First-principles data

Formula	Symmetry	Method	Excess enthalpy over a mechanical mixture of C2/m Sr3In2As4 and C2/m Ca3In2As4 [meV/atom]
monoclinic strontium calcium indium arsenide (Sr2CaIn2As4)	C2/m, No. 12	HSE	-2.875